BaYFe4O7 (space group P21) was studied in r2SCAN+U shifted to the HSE06 gap, where its theoretical blueshift of the absorption onset from the bandgap equals 0.02 eV, its direct absorption edge (α = 10 μm⁻¹) equals 3.68 eV, its direct optical absorption coefficient α at λ = 589 nm equals 0.00 per μm and its limiting efficiency of a 0.5-micrometre-thick solar cell based on the direct absorption spectrum equals 13.9 %. Within r2SCAN+U shifted to the HSE06 gap, Ti3NbO8 (space group C2/m) is found to have a theoretical blueshift of the absorption onset from the bandgap of 0.22 eV, a direct absorption edge (α = 10 μm⁻¹) of 1.88 eV, a direct optical absorption coefficient α at λ = 589 nm of 11 per μm and a limiting efficiency of a 0.5-micrometre-thick solar cell based on the direct absorption spectrum of 25.0 %. Sr2Pb2HoCu3O8 (space group P4/mmm) was studied in r2SCAN shifted to the HSE06 gap (remark: 4f levels left out), where its theoretical blueshift of the absorption onset from the bandgap equals 0.06 eV, its direct absorption edge (α = 10 μm⁻¹) equals 2.83 eV, its direct optical absorption coefficient α at λ = 589 nm equals 0.00 per μm and its limiting efficiency of a 0.5-micrometre-thick solar cell based on the direct absorption spectrum equals 15.1 %. Within r2SCAN+rVV10 shifted to the HSE06 gap, BaTa2Se6 (space group P-31m) is found to have a theoretical blueshift of the absorption onset from the bandgap of 0.02 eV, a direct absorption edge (α = 10 μm⁻¹) of 1.83 eV, a direct optical absorption coefficient α at λ = 589 nm of 32 per μm and a limiting efficiency of a 0.5-micrometre-thick solar cell based on the direct absorption spectrum of 28.1 %. Within r2SCAN+U shifted to the HSE06 gap, Na6MnO4 (space group P63mc) is found to have a theoretical blueshift of the absorption onset from the bandgap of 0.03 eV, a direct absorption edge (α = 10 μm⁻¹) of 4.19 eV, a direct optical absorption coefficient α at λ = 589 nm of 3.0 per μm and a limiting efficiency of a 0.5-micrometre-thick solar cell based on the direct absorption spectrum of 23.0 %. WOTe7Cl5 (space group Pcca) was studied in r2SCAN+rVV10 shifted to the HSE06 gap, where its theoretical blueshift of the absorption onset from the bandgap equals 0.21 eV, its direct absorption edge (α = 10 μm⁻¹) equals 1.80 eV, its direct optical absorption coefficient α at λ = 589 nm equals 8.7 per μm and its limiting efficiency of a 0.5-micrometre-thick solar cell based on the direct absorption spectrum equals 26.2 %. Within r2SCAN+U shifted to the HSE06 gap, FrMnFeF6 (space group Imma) is found to have a theoretical blueshift of the absorption onset from the bandgap of 0.16 eV, a direct absorption edge (α = 10 μm⁻¹) of 2.89 eV, a direct optical absorption coefficient α at λ = 589 nm of 2.7 per μm and a limiting efficiency of a 0.5-micrometre-thick solar cell based on the direct absorption spectrum of 21.7 %. BiGaSe3 (space group Ama2) was studied in r2SCAN shifted to the HSE06 gap with spin–orbit coupling, where its theoretical blueshift of the absorption onset from the bandgap equals 0.24 eV, its direct absorption edge (α = 10 μm⁻¹) equals 2.04 eV, its direct optical absorption coefficient α at λ = 589 nm equals 14 per μm and its limiting efficiency of a 0.5-micrometre-thick solar cell based on the direct absorption spectrum equals 24.1 %. Ba3CoO5 (space group I4/mcm) was studied in r2SCAN+U shifted to the HSE06 gap, where its theoretical blueshift of the absorption onset from the bandgap equals 0.10 eV, its direct absorption edge (α = 10 μm⁻¹) equals 3.02 eV, its direct optical absorption coefficient α at λ = 589 nm equals 0.14 per μm and its limiting efficiency of a 0.5-micrometre-thick solar cell based on the direct absorption spectrum equals 18.0 %. Within r2SCAN+rVV10 shifted to the HSE06 gap, RbPbCuS2 (space group P2/c) is found to have a theoretical blueshift of the absorption onset from the bandgap of 0.70 eV, a direct absorption edge (α = 10 μm⁻¹) of 2.75 eV, a direct optical absorption coefficient α at λ = 589 nm of 0.40 per μm and a limiting efficiency of a 0.5-micrometre-thick solar cell based on the direct absorption spectrum of 13.7 %. Within r2SCAN+U shifted to the HSE06 gap, Sr2NiPaO6 (space group C2/m) is found to have a theoretical blueshift of the absorption onset from the bandgap of 0.34 eV, a direct absorption edge (α = 10 μm⁻¹) of 3.00 eV, a direct optical absorption coefficient α at λ = 589 nm of 1.3 per μm and a limiting efficiency of a 0.5-micrometre-thick solar cell based on the direct absorption spectrum of 16.5 %. Within r2SCAN+rVV10 shifted to the HSE06 gap, AcSbS3 (space group P21/m) is found to have a theoretical blueshift of the absorption onset from the bandgap of 0.28 eV, a direct absorption edge (α = 10 μm⁻¹) of 3.19 eV, a direct optical absorption coefficient α at λ = 589 nm of 0.00 per μm and a limiting efficiency of a 0.5-micrometre-thick solar cell based on the direct absorption spectrum of 6.2 %. CsRb2AlSb2 (space group Ibam) was studied in r2SCAN+rVV10 shifted to the HSE06 gap, where its theoretical blueshift of the absorption onset from the bandgap equals 0.33 eV, its direct absorption edge (α = 10 μm⁻¹) equals 1.93 eV, its direct optical absorption coefficient α at λ = 589 nm equals 17 per μm and its limiting efficiency of a 0.5-micrometre-thick solar cell based on the direct absorption spectrum equals 23.4 %. Tl5BiSe4 (space group C2/m) was studied in r2SCAN shifted to the HSE06 gap with spin–orbit coupling, where its theoretical blueshift of the absorption onset from the bandgap equals 0.39 eV, its direct absorption edge (α = 10 μm⁻¹) equals 1.40 eV, its direct optical absorption coefficient α at λ = 589 nm equals 42 per μm and its limiting efficiency of a 0.5-micrometre-thick solar cell based on the direct absorption spectrum equals 9.5 %. Within r2SCAN+rVV10 shifted to the HSE06 gap, Rb2CuBrCl3 (space group Aea2) is found to have a theoretical blueshift of the absorption onset from the bandgap of 0.35 eV, a direct absorption edge (α = 10 μm⁻¹) of 2.85 eV, a direct optical absorption coefficient α at λ = 589 nm of 0.00 per μm and a limiting efficiency of a 0.5-micrometre-thick solar cell based on the direct absorption spectrum of 7.3 %. Within r2SCAN+rVV10 shifted to the HSE06 gap, Ag2CdSnSe2S2 (space group C2) is found to have a theoretical blueshift of the absorption onset from the bandgap of 0.03 eV, a direct absorption edge (α = 10 μm⁻¹) of 2.27 eV, a direct optical absorption coefficient α at λ = 589 nm of 8.3 per μm and a limiting efficiency of a 0.5-micrometre-thick solar cell based on the direct absorption spectrum of 30.3 %. Within r2SCAN+rVV10 shifted to the HSE06 gap, Cs2Ce2TeS3 (space group P3m1) is found to have a theoretical blueshift of the absorption onset from the bandgap of 0.65 eV, a direct absorption edge (α = 10 μm⁻¹) of 4.21 eV, a direct optical absorption coefficient α at λ = 589 nm of 0.00 per μm and a limiting efficiency of a 0.5-micrometre-thick solar cell based on the direct absorption spectrum of 5.5 %. Within r2SCAN shifted to the HSE06 gap, CeCu2P2 (space group P-3m1) is found to have a theoretical blueshift of the absorption onset from the bandgap of 0.24 eV, a direct absorption edge (α = 10 μm⁻¹) of 1.26 eV, a direct optical absorption coefficient α at λ = 589 nm of 100 per μm and a limiting efficiency of a 0.5-micrometre-thick solar cell based on the direct absorption spectrum of 24.3 %. RuP3O9 (space group P21/c) was studied in r2SCAN shifted to the HSE06 gap, where its theoretical blueshift of the absorption onset from the bandgap equals 0.11 eV, its direct absorption edge (α = 10 μm⁻¹) equals 4.76 eV, its direct optical absorption coefficient α at λ = 589 nm equals 0.00 per μm and its limiting efficiency of a 0.5-micrometre-thick solar cell based on the direct absorption spectrum equals 6.4 %. Within r2SCAN shifted to the HSE06 gap, AgRhF4 (space group P21/c) is found to have a theoretical blueshift of the absorption onset from the bandgap of 0.55 eV, a direct absorption edge (α = 10 μm⁻¹) of 3.08 eV, a direct optical absorption coefficient α at λ = 589 nm of 0.00 per μm and a limiting efficiency of a 0.5-micrometre-thick solar cell based on the direct absorption spectrum of 7.6 %. Within r2SCAN+U+rVV10 shifted to the HSE06 gap, Rb2VI4Cl2 (space group C2/m) is found to have a theoretical blueshift of the absorption onset from the bandgap of 0.39 eV, a direct absorption edge (α = 10 μm⁻¹) of 1.80 eV and a limiting efficiency of a 0.5-micrometre-thick solar cell based on the direct absorption spectrum of 23.4 %. Within r2SCAN+U+rVV10 shifted to the HSE06 gap, TlCuMnCl6 (space group C2) is found to have a theoretical blueshift of the absorption onset from the bandgap of 0.12 eV, a direct absorption edge (α = 10 μm⁻¹) of 1.48 eV, a direct optical absorption coefficient α at λ = 589 nm of 14 per μm and a limiting efficiency of a 0.5-micrometre-thick solar cell based on the direct absorption spectrum of 29.7 %. Within r2SCAN shifted to the HSE06 gap, KTlO2 (space group R-3m) is found to have a theoretical blueshift of the absorption onset from the bandgap of 0.61 eV, a direct absorption edge (α = 10 μm⁻¹) of 3.28 eV, a direct optical absorption coefficient α at λ = 589 nm of 0.00 per μm and a limiting efficiency of a 0.5-micrometre-thick solar cell based on the direct absorption spectrum of 9.6 %. Ag3SbCl8 (space group C222) was studied in r2SCAN+rVV10 shifted to the HSE06 gap, where its theoretical blueshift of the absorption onset from the bandgap equals 0.09 eV, its direct absorption edge (α = 10 μm⁻¹) equals 1.90 eV, its direct optical absorption coefficient α at λ = 589 nm equals 9.1 per μm and its limiting efficiency of a 0.5-micrometre-thick solar cell based on the direct absorption spectrum equals 26.9 %.